tetragonal (P42/nmc) HfO2 doped with V on 12.5% of the cation sites and charge-compensating vacancies on 3.12% of the cation sites, relaxed lattice parameters and positions (zero stress), one Hf27V4O64 SQS, no configurational averaging by r2SCAN+rVV10 (remark: this method missed its lab check; the tetragonal cell is distorted, and is tetragonal only on average) → tr(ε^S)/3 (static, relative) 28.1, minimum principal static dielectric constant (clamped, constant strain) 19.8, ε2^S (static, ε1^S ≤ ε2^S ≤ ε3^S, principal values) 28.5, largest principal static relative permittivity ε^S 35.9
silicon-doped tetragonal Hf0.5Zr0.5O2 (P42/nmc) with 3.12% of cation sites taken by Si and 1.56% of O sites empty without charge compensation, relaxed lattice parameters and positions (zero stress), one Zr16Hf15SiO63 SQS, no configurational averaging by r²SCAN (remark: the same calculation in r2SCAN+rVV10 missed its lab check; functionals disagree widely) → tr(ε^S)/3 (static, relative) 72.9, minimum principal static dielectric constant (clamped, constant strain) 20.0, ε2^S (static, ε1^S ≤ ε2^S ≤ ε3^S, principal values) 77.7, largest principal static relative permittivity ε^S 121.0
anatase-phase TiO2 with 2 Y substituted for Ti and 1 O atom removed in a cell of 16 formula units, most stable configuration found, cell and ions fully relaxed, P1 symmetry, ideal anatase axes (a ≤ b), single-domain response at fixed strain, T = 0 K by PBEsol (remark: the same calculation in r2SCAN+rVV10 missed its lab check; the anatase cell is probably only metastable; functionals disagree on whether it's polar; the cell is polar, so this may be a frozen ferroelectric's response) → average static dielectric constant 42.6, εa(0) 54.4, static permittivity in the b direction 46.6, static εr along c 26.8
rutile TiO2 with 2 Al for Ti and 1 O vacancy in 8 formula units, lowest arrangement found, (001) film at -2% biaxial strain, space group Cm, the ideal rutile cell's axes a ≤ b, single domain at 0 K and fixed strain by LDA (remark: the same calculation in r2SCAN+rVV10 missed its lab check; undoped rutile TiO2 comes out much too soft) → average static dielectric constant 44.0, static k value in the film thickness direction 62.8, εa(0) 34.6, static permittivity in the b direction 34.6, static εr along c 62.8
anatase TiO2 with 1 Ba for Ti and 2 F for O in 16 formula units, lowest arrangement found, stress-free, space group P-4m2, the ideal anatase cell's axes a ≤ b, single domain at 0 K and fixed strain by r2SCAN+rVV10 with PBEsol's Born charges and ε∞ (remark: this method missed its lab check) → average static dielectric constant 41.5, εa(0) 49.1, static permittivity in the b direction 49.1, static εr along c 26.2
tetragonal (P42/nmc) HfO2 with Sn on 6.25% of the cation sites and uncompensated vacancies on 3.12% of the O sites, stress-free, one quasi-random Hf30Sn2O62 cell by HSE06 (remark: the same calculation in r2SCAN+rVV10 missed its lab check; the tetragonal cell is distorted, and is tetragonal only on average; the cell is held, and may deform if free) → tr(ε^S)/3 (static, relative) 36.8, minimum principal static dielectric constant (clamped, constant strain) 19.9, ε2^S (static, ε1^S ≤ ε2^S ≤ ε3^S, principal values) 42.4, largest principal static relative permittivity ε^S 48.0
tetragonal (P42/nmc) HfO2 with Al on 12.5% of the cation sites and compensating vacancies on 3.12% of the O sites, with the dopants filling adjacent cation planes in turn, normal to the polar phase's a axis, stress-free, Hf28Al4O62 cell by PBEsol (remark: the same calculation in r2SCAN+rVV10 missed its lab check; the tetragonal cell is distorted, and is tetragonal only on average; the cell is held, and may deform if free) → tr(ε^S)/3 (static, relative) 30.7, minimum principal static dielectric constant (clamped, constant strain) 21.0, ε2^S (static, ε1^S ≤ ε2^S ≤ ε3^S, principal values) 32.1, largest principal static relative permittivity ε^S 39.1
rutile-phase TiO2 containing 2 Sc in place of Ti and 1 vacant O site per 8 formula units, +2% biaxially strained (001) film, most stable arrangement identified, orthorhombic Imm2, axes as in ideal rutile, taking a ≤ b, single-domain state at constant strain and 0 K by r2SCAN+rVV10 with PBEsol's Born charges and ε∞ (remark: this method missed its lab check; undoped rutile TiO2 comes out much too soft) → average static dielectric constant 46.8, static k value in the film thickness direction 38.1, εa(0) 51.2, static permittivity in the b direction 51.2, static εr along c 38.1